InGaZnO₄ quenched into the amorphous state at 270 K ps⁻¹, O atom (neighbours Zn at 1.84 Å (which has 3 O), Ga at 1.89 Å (5 O), Zn at 1.92 Å (4 O)), defect-free, melt-quenched sample 2, broadened by 1 eV, energy scale aligned to the experimental peak of ZnO
functional: LAK with a full core hole on r2SCAN geometries
remark: such values missed their lab check; a learned potential made the glass
X-ray absorption onset E_onset at the O K edge (0.25 Mb criterion): 531.54 eV
O K-edge XAS centroid (528–548 eV): 539.15 eV
O K-edge XAS peak position (1st of 4 peaks): 534.1 eV
O K-edge absorption peak energy (2nd of 4 peaks): 539.3 eV
O K-edge XANES peak position (peak 3 of 4): 543.1 eV
location of the 4th of 4 maxima in the O K-edge absorption cross-section: 545.1 eV

amorphous In-Ga-Zn oxide (In:Ga:Zn = 1:2:1), O atom (neighbours Ga at 1.80 Å (which has 4 O), In at 2.14 Å (6 O), In at 2.15 Å (5 O)), defect-free, quenched sample 1, 1 eV broadening, energy scale calibrated to ZnO's measured peak
functional: LAK with a full core hole on r2SCAN geometries
remark: such values missed their lab check; a learned potential made the glass
X-ray absorption onset E_onset at the O K edge (0.25 Mb criterion): 531.88 eV
O K-edge XAS centroid (528–548 eV): 538.10 eV
O K-edge XAS peak position (1st of 2 peaks): 535.2 eV
O K-edge absorption peak energy (2nd of 2 peaks): 539.8 eV

amorphous In-Zn-O with In:Zn = 1:1, O atom (neighbours Zn at 2.03 Å (which has 4 O), In at 2.09 Å (5 O), In at 2.19 Å (6 O), In at 2.27 Å (6 O)), defect-free, melt-quenched sample 1, broadened by 1 eV, energy scale aligned to the experimental peak of ZnO
functional: r2SCAN with a full core hole
remark: such values missed their lab check; a learned potential made the glass
X-ray absorption onset E_onset at the O K edge (0.25 Mb criterion): 531.67 eV
O K-edge XAS centroid (528–548 eV): 538.23 eV
O K-edge XAS peak position (1st of 3 peaks): 533.7 eV
O K-edge absorption peak energy (2nd of 3 peaks): 536.2 eV
O K-edge XANES peak position (peak 3 of 3): 538.5 eV

amorphous mixed oxide of indium, gallium and zinc in the atomic proportions 1:1:2, O atom (neighbours Ga at 1.84 Å (which has 4 O), Zn at 2.01 Å (3 O), Zn at 2.10 Å (4 O), In at 2.21 Å (6 O); 3.74 Å from the defect) at an O vacancy (charge +2; the missing O was bonded to 3 In and 1 Zn; nearest metals In at 2.1 Å, In at 2.2 Å, Zn at 2.4 Å, In at 2.8 Å and Zn at 3.5 Å), spectral broadening 1 eV, measured ZnO peak used as the energy calibration standard
functional: r2SCAN with a full core hole
remark: such values missed their lab check; a learned potential made the glass; includes a lasting rearrangement of the glass
X-ray absorption onset E_onset at the O K edge (0.25 Mb criterion): 532.28 eV
O K-edge XAS centroid (528–548 eV): 538.51 eV
O K-edge XAS peak position (1st of 4 peaks): 535.7 eV
O K-edge absorption peak energy (2nd of 4 peaks): 538.7 eV
O K-edge XANES peak position (peak 3 of 4): 543.3 eV
location of the 4th of 4 maxima in the O K-edge absorption cross-section: 545.8 eV